Calculated properties

We ran an independent-particle absorption spectrum (r2SCAN, shifted to G0W0's gap) on Al$_2$SrSe$_4$ (I422) and found that its birefringence at 230 nm is 0.365, its refractive index at 230 nm is 3.34 and its calculated height of the onset of absorption above the band gap is 0.21 eV.

We ran an independent-particle absorption spectrum (r2SCAN, shifted to G0W0's gap) on TiAlLiO$_4$ (P4$_1$22) and found that its birefringence at 230 nm is 0.028, its refractive index at 230 nm is 2.32 and its calculated height of the onset of absorption above the band gap is 0.18 eV.

When InMgCl$_3$ (Pm$\bar{3}$m) is calculated with an independent-particle absorption spectrum (r2SCAN+rVV10, shifted to G0W0's gap), the birefringence at 230 nm is 0.000, the refractive index at 230 nm is 2.33 and the calculated height of the onset of absorption above the band gap is 0.00 eV.

We ran an independent-particle absorption spectrum (r2SCAN+rVV10, shifted to G0W0's gap) on MgTeCl6 (R3) and found that its birefringence at 230 nm is 2.645 and its calculated height of the onset of absorption above the band gap is 0.06 eV.